Relaxed structures from a DFT study of the reaction N-Ta(NtBu)(NEt2)2* + N2H4 → N-Ta(NtBu)(NEt2)(NHNH2)* + HNEt2 (co-reactant's ligand exchange; following N-H* + Ta(NtBu)(NEt2)3 → N-Ta(NtBu)(NEt2)2* + HNEt2; the grafted Ta is bonded to one NH of the surface) on β-Si3N4(0001) with 6.0 NH2 and 6.0 NH per nm²

They can include metastable forms, forms that only their symmetry keeps from distorting, and reference structures, such as a clean host or a free molecule. Many lattices were held, and may come from another functional. Learned potentials proposed many of the starting structures, and made any amorphous part.

A slab (12 C, 77 H, 74 N, 45 Si and 1 Ta atoms), relaxed in r2SCAN+rVV10 with the first 60 atoms held:
209
Lattice="13.1581 0 0 -6.5791 11.3953 0 0 0 27.5" pbc="T T F"
H 10.907 0.976 6
H 6.859 1.361 6
H 1.971 1.461 6
H 4.328 4.775 6
H 0.28 5.159 6
H 8.55 5.26 6
H -2.251 8.573 6
H 6.859 8.958 6
H 1.971 9.058 6
H 4.546 1.866 6.36
H -0.657 2.727 6.36
H 9.268 3.005 6.359
H -2.033 5.664 6.36
H 5.922 6.525 6.36
H 2.69 6.803 6.359
H 4.546 9.463 6.36
H -0.657 10.323 6.36
H -3.89 10.602 6.359
N 8.772 0 7.197
Si 10.487 0.212 7.197
Si 7.731 1.378 7.197
Si 1.52 2.207 7.197
N -0.203 2.392 7.197
N 4.609 2.426 7.197
N 8.752 2.779 7.197
N 2.193 3.798 7.197
Si 3.908 4.011 7.197
Si 1.152 5.177 7.197
Si 8.099 6.006 7.197
N -1.97 6.225 7.197
N 6.376 6.19 7.197
N 2.173 6.577 7.197
N -4.386 7.597 7.197
Si -2.672 7.809 7.197
Si 7.731 8.975 7.197
Si 1.52 9.804 7.197
N -0.203 9.989 7.197
N 4.609 10.023 7.197
N -4.406 10.375 7.197
N 4.386 0 8.649
N 10.985 1.02 8.649
N 1.97 1.372 8.649
N 6.782 1.406 8.649
Si 5.059 1.591 8.649
Si -1.152 2.42 8.649
Si 9.251 3.586 8.649
N -2.193 3.798 8.649
N 4.406 4.818 8.649
N 0.203 5.205 8.649
N 8.549 5.171 8.649
Si -1.52 5.39 8.649
Si 5.427 6.218 8.649
Si 2.672 7.384 8.649
N 4.386 7.597 8.649
N -2.173 8.617 8.649
N 1.97 8.969 8.649
N 6.782 9.003 8.649
Si 5.059 9.188 8.649
Si -1.152 10.017 8.649
Si -3.908 11.183 8.649
Si 10.492 0.199 10.098
Si 7.74 1.389 10.097
Si 1.505 2.21 10.1
N -0.218 2.395 10.094
N 4.612 2.413 10.094
N 8.761 2.792 10.095
N 2.192 3.801 10.132
Si 3.913 3.999 10.101
Si 1.159 5.192 10.101
Si 8.086 6.007 10.102
N -1.962 6.21 10.095
N 6.36 6.19 10.095
N 2.183 6.593 10.1
N -4.387 7.598 10.129
Si -2.665 7.796 10.101
Si 7.738 8.987 10.1
Si 1.506 9.803 10.108
N -0.218 9.986 10.093
N 4.616 10.007 10.097
N -4.402 10.391 10.094
N 2.193 11.393 10.122
N 10.993 1.002 11.546
N 6.792 1.422 11.542
N 4.383 -0.001 11.642
N 1.953 1.377 11.555
Si 5.076 1.584 11.551
Si -1.165 2.408 11.554
Si 9.242 3.602 11.559
N 10.963 3.797 11.65
N 4.41 4.801 11.557
N 0.217 5.224 11.556
N 8.533 5.178 11.555
Si -1.505 5.384 11.558
Si 5.419 6.205 11.557
Si 2.666 7.405 11.563
N -2.169 8.597 11.553
N 1.948 8.974 11.572
N 6.795 9.018 11.556
Si 5.074 9.184 11.559
Si -1.165 10.003 11.552
Si -3.913 11.2 11.552
N 4.387 7.595 11.657
N -0.158 2.419 12.934
N 4.57 2.449 12.936
N 8.731 2.739 12.944
N 6.424 6.213 12.94
N -2.01 6.25 12.941
N -0.165 10.023 12.93
N 4.567 10.056 12.94
N -4.401 10.326 12.941
Si 10.472 0.235 13.008
Si 7.715 1.364 13.006
Si 1.535 2.214 13.012
Si 3.903 4.016 13.014
Si 1.145 5.159 13.017
Si 8.122 6.008 13.021
N 2.183 6.528 12.96
Si -2.675 7.822 13.02
Si 7.729 8.958 13.013
Si 1.526 9.828 13.036
N 8.772 0.013 13.134
N 2.198 3.8 13.176
N -4.381 7.599 13.175
H 4.189 1.816 13.637
H 9.494 2.674 13.622
H -0.505 3.088 13.622
H -2.433 5.619 13.624
H 2.977 6.41 13.594
H 6.089 6.901 13.616
H -3.607 10.244 13.581
H -0.513 10.697 13.613
H 4.194 9.432 13.654
N 10.882 1.139 14.411
N 6.726 1.23 14.412
N 2.07 1.372 14.436
N 4.337 4.919 14.428
N 0.141 5.067 14.415
N 8.686 5.188 14.43
H 1.872 8.027 14.379
N -2.233 8.735 14.408
N 6.74 8.877 14.426
H 1.698 0.43 14.509
H 5.323 5.12 14.549
N 1.968 9.043 14.511
H 11.859 1.322 14.594
H 8.384 4.237 14.586
H -0.53 5.807 14.566
H -1.254 8.944 14.553
H 6.041 9.585 14.602
H 6.119 1.997 14.663
H 7.225 0.848 15.209
H 10.392 0.827 15.242
H 1.878 1.891 15.287
H 3.933 4.548 15.28
H 0.632 4.832 15.268
H 8.681 5.733 15.282
H -2.727 8.551 15.274
H 7.212 8.585 15.272
H -4.276 10.138 15.723
H 3.725 0.375 15.873
H 8.716 2.397 16.037
H 3.521 7.224 15.966
H 5.247 7.393 15.991
H 6.034 11.043 16.226
H -1.035 7.275 16.304
Ta 2.325 9.524 16.44
H -1.889 10.584 16.43
H 1.387 6.777 16.45
C 4.351 7.563 16.609
N -3.822 10.161 16.636
N -2.734 11.108 16.64
N 4.203 8.995 16.866
N 2.107 11.238 16.945
H 6.482 1.54 16.961
H 10.193 2.181 16.987
H -0.764 5.669 17.008
C 9.105 2.273 17.05
C -0.63 6.743 17.169
C 5.644 10.988 17.246
H 11.332 0.22 17.295
H -4.513 10.506 17.294
C 0.847 7.072 17.362
H 6.199 8.928 17.469
H 8.876 3.178 17.623
H 4.436 5.635 17.597
N 1.105 8.487 17.628
C 5.309 9.559 17.631
C 8.474 1.048 17.727
H 12.973 0.007 17.929
C 6.97 1.31 17.909
C 4.397 6.697 17.863
H -1.225 7.016 18.043
H 1.256 6.446 18.171
H 6.461 0.445 18.339
H 3.515 6.871 18.483
H 5.282 6.918 18.465
H 6.819 2.163 18.578
H 5.103 9.51 18.712
C 0.606 8.942 18.925
H 0.559 10.03 18.899
H 10.173 0.65 19.032
C 9.106 0.866 19.117
H -0.424 8.594 19.077
H 8.633 0.038 19.65
H 8.985 1.774 19.716
H 2.496 8.884 19.975
C 1.478 8.503 20.097
H 1.532 7.414 20.182
H 1.076 8.887 21.039

A slab (12 C, 77 H, 74 N, 45 Si and 1 Ta atoms), relaxed in r2SCAN+rVV10 with the first 60 atoms held:
209
Lattice="13.1581 0 0 -6.5791 11.3953 0 0 0 27.5" pbc="T T F"
H 10.907 0.976 6
H 6.859 1.361 6
H 1.971 1.461 6
H 4.328 4.775 6
H 0.28 5.159 6
H 8.55 5.26 6
H -2.251 8.573 6
H 6.859 8.958 6
H 1.971 9.058 6
H 4.546 1.866 6.36
H -0.657 2.727 6.36
H 9.268 3.005 6.359
H -2.033 5.664 6.36
H 5.922 6.525 6.36
H 2.69 6.803 6.359
H 4.546 9.463 6.36
H -0.657 10.323 6.36
H -3.89 10.602 6.359
N 8.772 0 7.197
Si 10.487 0.212 7.197
Si 7.731 1.378 7.197
Si 1.52 2.207 7.197
N -0.203 2.392 7.197
N 4.609 2.426 7.197
N 8.752 2.779 7.197
N 2.193 3.798 7.197
Si 3.908 4.011 7.197
Si 1.152 5.177 7.197
Si 8.099 6.006 7.197
N -1.97 6.225 7.197
N 6.376 6.19 7.197
N 2.173 6.577 7.197
N -4.386 7.597 7.197
Si -2.672 7.809 7.197
Si 7.731 8.975 7.197
Si 1.52 9.804 7.197
N -0.203 9.989 7.197
N 4.609 10.023 7.197
N -4.406 10.375 7.197
N 4.386 0 8.649
N 10.985 1.02 8.649
N 1.97 1.372 8.649
N 6.782 1.406 8.649
Si 5.059 1.591 8.649
Si -1.152 2.42 8.649
Si 9.251 3.586 8.649
N -2.193 3.798 8.649
N 4.406 4.818 8.649
N 0.203 5.205 8.649
N 8.549 5.171 8.649
Si -1.52 5.39 8.649
Si 5.427 6.218 8.649
Si 2.672 7.384 8.649
N 4.386 7.597 8.649
N -2.173 8.617 8.649
N 1.97 8.969 8.649
N 6.782 9.003 8.649
Si 5.059 9.188 8.649
Si -1.152 10.017 8.649
Si -3.908 11.183 8.649
Si 10.491 0.199 10.098
Si 7.74 1.389 10.098
Si 1.505 2.209 10.101
N -0.218 2.394 10.094
N 4.614 2.413 10.093
N 8.762 2.791 10.095
N 2.192 3.801 10.13
Si 3.912 3.998 10.1
Si 1.159 5.191 10.101
Si 8.086 6.007 10.102
N -1.962 6.21 10.096
N 6.36 6.19 10.095
N 2.182 6.594 10.1
N -4.386 7.597 10.129
Si -2.664 7.797 10.101
Si 7.738 8.986 10.099
Si 1.506 9.801 10.109
N -0.218 9.986 10.093
N 4.613 10.007 10.095
N -4.401 10.389 10.092
N 2.193 11.392 10.125
N 10.992 1.002 11.547
N 6.793 1.422 11.544
N 4.383 0 11.642
N 1.953 1.377 11.553
Si 5.077 1.585 11.551
Si -1.162 2.407 11.556
Si 9.245 3.602 11.559
N 4.41 4.8 11.555
N 0.218 5.223 11.557
N 8.533 5.176 11.556
Si -1.505 5.386 11.561
Si 5.418 6.204 11.557
Si 2.663 7.403 11.565
N -2.168 8.599 11.553
N 1.944 8.972 11.577
N 6.79 9.012 11.55
Si 5.072 9.181 11.555
Si -1.166 10.006 11.551
Si -3.914 11.2 11.551
N -2.192 3.798 11.653
N 4.384 7.593 11.658
N -0.155 2.409 12.937
N 4.578 2.448 12.939
N 8.737 2.737 12.944
N 6.422 6.211 12.941
N -2.01 6.255 12.944
N -0.167 10.032 12.932
N 4.56 10.051 12.936
N -4.409 10.321 12.931
Si 10.473 0.233 13.008
Si 7.718 1.366 13.007
Si 1.539 2.202 13.02
Si 3.903 4.012 13.011
Si 1.147 5.152 13.016
Si 8.12 6.006 13.02
N 2.182 6.525 12.963
Si -2.682 7.827 13.018
Si 7.724 8.957 13.007
Si 1.523 9.828 13.042
N 8.771 0.012 13.144
N 2.199 3.793 13.174
N -4.385 7.597 13.173
H 4.164 1.814 13.622
H 9.501 2.671 13.62
H -0.501 3.078 13.626
H -2.434 5.622 13.625
H 2.982 6.398 13.589
H 6.094 6.904 13.616
H 4.19 9.426 13.649
H -3.635 10.247 13.593
H -0.509 10.718 13.607
N 10.892 1.133 14.413
N 6.732 1.241 14.419
N 2.114 1.371 14.419
N 4.337 4.916 14.424
N 0.141 5.056 14.412
N 8.687 5.186 14.431
H 1.873 8.018 14.367
N -2.24 8.755 14.402
N 6.723 8.877 14.415
H 5.321 5.118 14.548
H -1.256 8.976 14.501
N 1.956 9.033 14.52
H 6.045 9.616 14.546
H 1.808 0.419 14.566
H 11.872 1.314 14.584
H 8.388 4.233 14.582
H -0.527 5.796 14.573
H 6.117 2.007 14.655
H 10.419 0.806 15.249
H 7.236 0.871 15.218
H 2.1 1.892 15.286
H 3.926 4.548 15.274
H 0.618 4.787 15.262
H 8.664 5.731 15.283
H -2.645 8.508 15.298
H 7.243 8.71 15.267
H -2.714 10.794 15.604
H 3.514 7.188 15.93
H 5.237 7.392 15.901
H 8.764 2.329 16.104
H 5.98 10.979 16.187
H -1.031 7.245 16.308
H 1.378 6.728 16.441
Ta 2.329 9.471 16.456
H 4.721 0.383 16.57
C 4.361 7.517 16.556
N -2.581 11.06 16.577
N 4.199 8.936 16.877
H 6.537 1.523 17.022
H -0.792 5.633 17.012
N 2.111 11.17 17.01
H 10.234 2.09 17.058
C 9.148 2.197 17.119
H -1.103 9.752 17.148
C -0.635 6.704 17.17
N -2.112 9.877 17.25
C 5.657 10.922 17.229
H 11.36 0.167 17.342
C 0.848 7.01 17.362
H 6.209 8.864 17.434
H 4.546 5.557 17.457
C 5.325 9.494 17.619
H 8.932 3.105 17.692
N 1.121 8.419 17.655
C 8.502 0.98 17.794
C 4.465 6.602 17.77
H 6.463 11.312 17.858
C 7.003 1.264 17.976
H -1.223 6.996 18.043
H 1.258 6.367 18.157
H -2.305 9.998 18.238
H 6.486 0.394 18.389
H 3.586 6.709 18.411
H 5.349 6.837 18.368
H 6.857 2.108 18.657
H 5.142 9.44 18.704
C 0.729 8.815 19.007
H 0.573 9.896 19.013
H 10.195 0.549 19.094
C 9.133 0.787 19.183
H -0.236 8.358 19.267
H 2.065 11.365 19.718
H 9.033 1.699 19.781
H 2.721 8.931 19.841
H 1.928 7.373 20.12
C 1.764 8.453 20.069
H 1.435 8.785 21.058

A slab (8 C, 66 H, 73 N, 45 Si and 1 Ta atoms), relaxed in r2SCAN+rVV10 with the first 60 atoms held:
193
Lattice="13.1581 0 0 -6.5791 11.3953 0 0 0 27.5" pbc="T T F"
H 10.907 0.976 6
H 6.859 1.361 6
H 1.971 1.461 6
H 4.328 4.775 6
H 0.28 5.159 6
H 8.55 5.26 6
H -2.251 8.573 6
H 6.859 8.958 6
H 1.971 9.058 6
H 4.546 1.866 6.36
H -0.657 2.727 6.36
H 9.268 3.005 6.359
H -2.033 5.664 6.36
H 5.922 6.525 6.36
H 2.69 6.803 6.359
H 4.546 9.463 6.36
H -0.657 10.323 6.36
H -3.89 10.602 6.359
N 8.772 0 7.197
Si 10.487 0.212 7.197
Si 7.731 1.378 7.197
Si 1.52 2.207 7.197
N -0.203 2.392 7.197
N 4.609 2.426 7.197
N 8.752 2.779 7.197
N 2.193 3.798 7.197
Si 3.908 4.011 7.197
Si 1.152 5.177 7.197
Si 8.099 6.006 7.197
N -1.97 6.225 7.197
N 6.376 6.19 7.197
N 2.173 6.577 7.197
N -4.386 7.597 7.197
Si -2.672 7.809 7.197
Si 7.731 8.975 7.197
Si 1.52 9.804 7.197
N -0.203 9.989 7.197
N 4.609 10.023 7.197
N -4.406 10.375 7.197
N 4.386 0 8.649
N 10.985 1.02 8.649
N 1.97 1.372 8.649
N 6.782 1.406 8.649
Si 5.059 1.591 8.649
Si -1.152 2.42 8.649
Si 9.251 3.586 8.649
N -2.193 3.798 8.649
N 4.406 4.818 8.649
N 0.203 5.205 8.649
N 8.549 5.171 8.649
Si -1.52 5.39 8.649
Si 5.427 6.218 8.649
Si 2.672 7.384 8.649
N 4.386 7.597 8.649
N -2.173 8.617 8.649
N 1.97 8.969 8.649
N 6.782 9.003 8.649
Si 5.059 9.188 8.649
Si -1.152 10.017 8.649
Si -3.908 11.183 8.649
Si 10.491 0.2 10.099
Si 7.739 1.389 10.099
Si 1.506 2.209 10.101
N -0.218 2.394 10.094
N 4.614 2.413 10.094
N 8.762 2.791 10.095
N 2.192 3.8 10.132
Si 3.912 3.998 10.1
Si 1.159 5.191 10.101
Si 8.087 6.006 10.101
N -1.961 6.211 10.096
N 6.361 6.19 10.094
N 2.183 6.592 10.098
N -4.386 7.597 10.13
Si -2.664 7.797 10.101
Si 7.739 8.986 10.099
Si 1.505 9.802 10.108
N -0.22 9.987 10.094
N 4.615 10.008 10.094
N -4.402 10.39 10.095
N 2.193 11.392 10.123
N 10.993 1.003 11.548
N 6.793 1.424 11.546
N 4.381 0.002 11.644
N 1.953 1.378 11.555
Si 5.077 1.587 11.555
Si -1.161 2.407 11.556
Si 9.245 3.599 11.559
N 4.411 4.801 11.554
N 0.217 5.224 11.555
N 8.536 5.175 11.554
Si -1.505 5.385 11.558
Si 5.418 6.204 11.553
Si 2.664 7.404 11.562
N -2.172 8.602 11.554
N 1.944 8.971 11.571
N 6.792 9.01 11.552
Si 5.072 9.181 11.552
Si -1.167 10.008 11.553
Si -3.915 11.2 11.556
N -2.192 3.797 11.652
N 4.386 7.593 11.657
N -0.154 2.415 12.936
N 4.576 2.454 12.94
N 8.738 2.735 12.945
N 6.428 6.21 12.934
N -2.013 6.255 12.94
N -0.172 10.025 12.934
N 4.564 10.05 12.931
N -4.412 10.324 12.941
Si 10.472 0.229 13.008
Si 7.716 1.363 13.013
Si 1.539 2.209 13.018
Si 3.903 4.019 13.012
Si 1.145 5.156 13.016
Si 8.124 6.004 13.018
N 2.186 6.522 12.955
Si -2.679 7.828 13.018
Si 7.723 8.956 13.008
Si 1.52 9.825 13.037
N 8.771 0.009 13.134
N 2.2 3.799 13.179
N -4.386 7.597 13.18
H 4.174 1.82 13.631
H 9.499 2.672 13.625
H -0.505 3.076 13.63
H -2.429 5.622 13.624
H 2.974 6.411 13.598
H 6.098 6.898 13.61
H 4.177 9.429 13.638
H -3.645 10.262 13.613
H -0.511 10.71 13.611
N 10.904 1.108 14.422
N 6.733 1.226 14.417
N 2.108 1.382 14.425
N 4.354 4.928 14.426
N 0.139 5.067 14.412
N 8.685 5.182 14.428
H 1.936 8.013 14.358
N -2.249 8.741 14.419
N 6.713 8.878 14.425
H 5.352 5.067 14.54
H -1.273 8.975 14.547
N 1.975 9.029 14.497
H 1.81 0.424 14.551
H 11.886 1.279 14.59
H 8.396 4.225 14.576
H -0.521 5.818 14.56
H 6.077 9.656 14.562
H 6.094 1.963 14.672
H 7.199 0.803 15.213
H 10.427 0.773 15.253
H 2.032 1.912 15.284
H 3.943 4.551 15.272
H 0.638 4.847 15.264
H 8.666 5.721 15.284
H -2.672 8.424 15.282
H 7.261 8.714 15.263
H 4.721 7.602 15.428
H 8.613 2.331 16.006
N 4.198 7.828 16.274
H -0.723 7.247 16.367
Ta 2.44 9.469 16.405
H 1.671 6.657 16.54
N 4.378 9.184 16.683
H 10.166 2.16 16.836
N 2.108 11.171 16.915
C 9.085 2.218 16.985
H 4.409 7.16 17.011
H 5.311 9.457 16.961
H 6.487 1.372 17.143
H -0.566 5.634 17.093
C -0.364 6.699 17.243
C 1.127 6.961 17.445
H 8.876 3.116 17.577
C 8.555 0.974 17.712
N 1.417 8.365 17.72
C 7.072 1.198 18.049
H -0.945 7.024 18.109
H 1.507 6.322 18.26
H 6.653 0.326 18.555
H 6.957 2.068 18.704
H 10.398 0.589 18.784
C 9.35 0.803 19.015
C 1.053 8.777 19.07
H 0.853 9.851 19.06
H 0.117 8.289 19.377
H 9.306 1.714 19.622
H 2.376 11.369 19.606
H 3.065 8.998 19.83
H 2.363 7.402 20.137
C 2.143 8.473 20.094
H 1.838 8.791 21.097

A slab (8 C, 66 H, 73 N, 45 Si and 1 Ta atoms), relaxed in r2SCAN+rVV10 with the first 60 atoms held:
193
Lattice="13.1581 0 0 -6.5791 11.3953 0 0 0 27.5" pbc="T T F"
H 10.907 0.976 6
H 6.859 1.361 6
H 1.971 1.461 6
H 4.328 4.775 6
H 0.28 5.159 6
H 8.55 5.26 6
H -2.251 8.573 6
H 6.859 8.958 6
H 1.971 9.058 6
H 4.546 1.866 6.36
H -0.657 2.727 6.36
H 9.268 3.005 6.359
H -2.033 5.664 6.36
H 5.922 6.525 6.36
H 2.69 6.803 6.359
H 4.546 9.463 6.36
H -0.657 10.323 6.36
H -3.89 10.602 6.359
N 8.772 0 7.197
Si 10.487 0.212 7.197
Si 7.731 1.378 7.197
Si 1.52 2.207 7.197
N -0.203 2.392 7.197
N 4.609 2.426 7.197
N 8.752 2.779 7.197
N 2.193 3.798 7.197
Si 3.908 4.011 7.197
Si 1.152 5.177 7.197
Si 8.099 6.006 7.197
N -1.97 6.225 7.197
N 6.376 6.19 7.197
N 2.173 6.577 7.197
N -4.386 7.597 7.197
Si -2.672 7.809 7.197
Si 7.731 8.975 7.197
Si 1.52 9.804 7.197
N -0.203 9.989 7.197
N 4.609 10.023 7.197
N -4.406 10.375 7.197
N 4.386 0 8.649
N 10.985 1.02 8.649
N 1.97 1.372 8.649
N 6.782 1.406 8.649
Si 5.059 1.591 8.649
Si -1.152 2.42 8.649
Si 9.251 3.586 8.649
N -2.193 3.798 8.649
N 4.406 4.818 8.649
N 0.203 5.205 8.649
N 8.549 5.171 8.649
Si -1.52 5.39 8.649
Si 5.427 6.218 8.649
Si 2.672 7.384 8.649
N 4.386 7.597 8.649
N -2.173 8.617 8.649
N 1.97 8.969 8.649
N 6.782 9.003 8.649
Si 5.059 9.188 8.649
Si -1.152 10.017 8.649
Si -3.908 11.183 8.649
Si 10.491 0.2 10.1
Si 7.74 1.389 10.098
Si 1.506 2.208 10.102
N -0.218 2.394 10.094
N 4.614 2.414 10.094
N 8.762 2.792 10.095
N 2.192 3.8 10.133
Si 3.912 3.998 10.1
Si 1.159 5.19 10.101
Si 8.087 6.006 10.102
N -1.962 6.211 10.095
N 6.361 6.19 10.094
N 2.184 6.591 10.098
N -4.386 7.597 10.132
Si -2.665 7.797 10.102
Si 7.739 8.987 10.099
Si 1.505 9.802 10.106
N -0.22 9.987 10.093
N 4.616 10.008 10.095
N -4.402 10.39 10.095
N 2.193 11.393 10.122
N 10.992 1.003 11.549
N 6.793 1.424 11.544
N 4.383 0.002 11.644
N 1.953 1.377 11.556
Si 5.077 1.588 11.554
Si -1.162 2.406 11.556
Si 9.244 3.599 11.56
N 4.409 4.802 11.555
N 0.217 5.223 11.554
N 8.536 5.176 11.554
Si -1.505 5.384 11.556
Si 5.418 6.204 11.554
Si 2.664 7.403 11.561
N -2.172 8.602 11.555
N 1.945 8.971 11.567
N 6.793 9.012 11.553
Si 5.073 9.183 11.555
Si -1.165 10.008 11.553
Si -3.913 11.2 11.556
N 10.965 3.796 11.651
N 4.386 7.595 11.659
N -0.156 2.413 12.937
N 4.575 2.455 12.938
N 8.733 2.737 12.945
N 6.43 6.211 12.934
N -2.014 6.253 12.936
N -0.169 10.02 12.933
N 4.567 10.055 12.934
N -4.406 10.323 12.941
Si 10.471 0.233 13.011
Si 7.714 1.363 13.011
Si 1.538 2.208 13.019
Si 3.901 4.019 13.014
Si 1.14 5.155 13.017
Si 8.127 6.004 13.019
N 2.186 6.518 12.955
Si -2.675 7.826 13.02
Si 7.728 8.957 13.008
Si 1.523 9.825 13.033
N 8.77 0.011 13.134
N 2.196 3.799 13.181
N -4.383 7.598 13.183
H 4.177 1.821 13.632
H 9.493 2.675 13.627
H -0.506 3.078 13.627
H -2.422 5.62 13.624
H 2.98 6.399 13.59
H 6.096 6.895 13.612
H 4.169 9.434 13.636
H -3.639 10.264 13.613
H -0.516 10.693 13.618
H 1.968 8.002 14.302
N 10.895 1.12 14.424
N 6.727 1.224 14.411
N 2.111 1.383 14.426
N 4.348 4.93 14.425
N 0.125 5.064 14.409
N 8.686 5.181 14.429
N -2.238 8.725 14.431
N 6.719 8.89 14.427
H 5.343 5.077 14.547
N 1.998 9.015 14.472
H 1.818 0.424 14.553
H 11.876 1.295 14.594
H 8.392 4.226 14.58
H -0.517 5.828 14.569
H -1.257 8.924 14.581
H 6.092 9.678 14.557
H 6.094 1.962 14.675
H 7.179 0.776 15.201
H 10.42 0.792 15.258
H 2.039 1.912 15.285
H 3.927 4.573 15.276
H 0.611 4.811 15.26
H 8.674 5.721 15.284
H -2.682 8.405 15.282
H 7.272 8.739 15.264
H 4.891 7.744 15.383
H 8.541 2.199 16.096
H 1.772 6.676 16.121
N 4.321 7.895 16.218
Ta 2.445 9.387 16.396
N 4.401 9.246 16.677
H 4.558 7.217 16.937
H 10.026 1.975 17.034
H 0.279 6.508 17.025
H 5.297 9.558 17.024
N 1.967 11.026 16.982
H 6.31 1.201 17.052
C 8.938 2.062 17.104
C 1.353 6.741 17.133
H 1.894 4.68 17.518
N 1.496 8.113 17.605
H 8.709 2.957 17.692
C 8.338 0.817 17.776
C 6.832 1.032 17.997
C 2.003 5.662 17.995
H 3.07 5.858 18.136
H 6.391 0.152 18.472
H 6.661 1.898 18.644
C 0.892 8.387 18.902
H 0.437 9.382 18.868
H 10.073 0.407 19.01
H 1.539 5.597 18.982
C 9.012 0.634 19.144
H 0.075 7.671 19.083
H 8.921 1.542 19.749
H 1.97 11.204 19.689
H 2.706 9.038 19.875
C 1.884 8.341 20.062
H 2.315 7.346 20.191
H 1.399 8.628 21.002

A slab (8 C, 66 H, 73 N, 45 Si and 1 Ta atoms), relaxed in r2SCAN+rVV10 with the first 60 atoms held:
193
Lattice="13.1581 0 0 -6.5791 11.3953 0 0 0 27.5" pbc="T T F"
H 10.907 0.976 6
H 6.859 1.361 6
H 1.971 1.461 6
H 4.328 4.775 6
H 0.28 5.159 6
H 8.55 5.26 6
H -2.251 8.573 6
H 6.859 8.958 6
H 1.971 9.058 6
H 4.546 1.866 6.36
H -0.657 2.727 6.36
H 9.268 3.005 6.359
H -2.033 5.664 6.36
H 5.922 6.525 6.36
H 2.69 6.803 6.359
H 4.546 9.463 6.36
H -0.657 10.323 6.36
H -3.89 10.602 6.359
N 8.772 0 7.197
Si 10.487 0.212 7.197
Si 7.731 1.378 7.197
Si 1.52 2.207 7.197
N -0.203 2.392 7.197
N 4.609 2.426 7.197
N 8.752 2.779 7.197
N 2.193 3.798 7.197
Si 3.908 4.011 7.197
Si 1.152 5.177 7.197
Si 8.099 6.006 7.197
N -1.97 6.225 7.197
N 6.376 6.19 7.197
N 2.173 6.577 7.197
N -4.386 7.597 7.197
Si -2.672 7.809 7.197
Si 7.731 8.975 7.197
Si 1.52 9.804 7.197
N -0.203 9.989 7.197
N 4.609 10.023 7.197
N -4.406 10.375 7.197
N 4.386 0 8.649
N 10.985 1.02 8.649
N 1.97 1.372 8.649
N 6.782 1.406 8.649
Si 5.059 1.591 8.649
Si -1.152 2.42 8.649
Si 9.251 3.586 8.649
N -2.193 3.798 8.649
N 4.406 4.818 8.649
N 0.203 5.205 8.649
N 8.549 5.171 8.649
Si -1.52 5.39 8.649
Si 5.427 6.218 8.649
Si 2.672 7.384 8.649
N 4.386 7.597 8.649
N -2.173 8.617 8.649
N 1.97 8.969 8.649
N 6.782 9.003 8.649
Si 5.059 9.188 8.649
Si -1.152 10.017 8.649
Si -3.908 11.183 8.649
Si 10.491 0.201 10.099
Si 7.739 1.389 10.099
Si 1.506 2.208 10.102
N -0.218 2.395 10.094
N 4.613 2.413 10.094
N 8.762 2.791 10.095
N 2.192 3.8 10.133
Si 3.912 3.998 10.1
Si 1.159 5.191 10.102
Si 8.087 6.006 10.102
N -1.962 6.211 10.095
N 6.36 6.189 10.094
N 2.183 6.591 10.098
N -4.386 7.597 10.131
Si -2.664 7.797 10.102
Si 7.739 8.987 10.099
Si 1.506 9.803 10.105
N -0.219 9.987 10.094
N 4.616 10.009 10.094
N -4.402 10.39 10.096
N 2.193 11.393 10.121
N 10.994 1.005 11.548
N 6.792 1.425 11.545
N 4.383 0.001 11.646
N 1.952 1.377 11.557
Si 5.076 1.587 11.555
Si -1.161 2.409 11.555
Si 9.244 3.599 11.56
N 4.409 4.802 11.556
N 0.216 5.223 11.556
N 8.535 5.175 11.555
Si -1.506 5.384 11.557
Si 5.418 6.204 11.554
Si 2.664 7.404 11.561
N -2.171 8.601 11.556
N 1.949 8.973 11.565
N 6.793 9.01 11.552
Si 5.073 9.182 11.552
Si -1.164 10.007 11.555
Si -3.913 11.199 11.557
N 10.964 3.797 11.651
N 4.386 7.594 11.659
N -0.157 2.416 12.937
N 4.57 2.454 12.938
N 8.733 2.738 12.947
N 6.427 6.21 12.935
N -2.016 6.252 12.938
N -0.165 10.019 12.934
N 4.566 10.053 12.931
N -4.409 10.321 12.942
Si 10.475 0.233 13.008
Si 7.713 1.363 13.013
Si 1.536 2.209 13.019
Si 3.899 4.019 13.013
Si 1.14 5.157 13.019
Si 8.124 6.002 13.019
N 2.183 6.521 12.955
Si -2.677 7.825 13.02
Si 7.725 8.954 13.008
Si 1.529 9.831 13.028
N 8.774 0.016 13.129
N 2.195 3.8 13.183
N -4.384 7.595 13.182
H 4.168 1.819 13.629
H 9.49 2.68 13.63
H -0.507 3.082 13.628
H -2.426 5.618 13.624
H 2.972 6.409 13.597
H 6.1 6.901 13.609
H 4.157 9.431 13.625
H -3.644 10.264 13.617
H -0.502 10.704 13.614
H 1.956 8.021 14.327
N 10.909 1.103 14.432
N 6.716 1.21 14.406
N 2.102 1.38 14.427
N 4.35 4.927 14.428
N 0.128 5.069 14.415
N 8.679 5.18 14.433
N -2.237 8.727 14.427
N 6.713 8.879 14.423
H 5.348 5.067 14.542
N 2.018 9.036 14.472
H 1.8 0.424 14.554
H 11.895 1.278 14.581
H 6.075 1.951 14.65
H 8.38 4.226 14.583
H -0.519 5.831 14.569
H -1.257 8.945 14.551
H 6.073 9.655 14.55
H 7.193 0.822 15.213
H 10.47 0.71 15.26
H 2.026 1.911 15.285
H 3.94 4.548 15.275
H 0.616 4.825 15.266
H 8.648 5.723 15.285
H -2.651 8.391 15.287
H 7.261 8.728 15.263
H 4.764 7.627 15.37
H 9.304 2.284 16.061
H 1.648 6.767 16.189
N 4.235 7.807 16.225
Ta 2.484 9.43 16.389
H 7.636 2.305 16.661
N 4.415 9.137 16.711
H 4.436 7.094 16.921
N 2.211 11.133 16.934
C 8.684 2.227 16.959
H 0.108 6.719 17.024
H 5.348 9.395 17.003
C 1.186 6.903 17.175
H 11.095 1.049 17.481
H 8.919 3.089 17.592
N 1.382 8.285 17.595
C 8.94 0.929 17.742
H 1.603 4.841 17.694
C 1.741 5.841 18.12
C 10.371 0.965 18.297
H 2.81 5.996 18.298
H 6.924 0.782 18.526
H 0.265 9.647 18.711
H 10.582 0.045 18.85
C 0.701 8.651 18.832
C 7.945 0.877 18.909
H 10.511 1.819 18.967
H -0.135 7.956 19.001
H 1.235 5.856 19.088
H 8.007 1.791 19.508
H 8.152 0.024 19.558
H 2.454 9.343 19.882
C 1.617 8.66 20.052
H 2.035 7.671 20.253
H 1.077 8.994 20.944
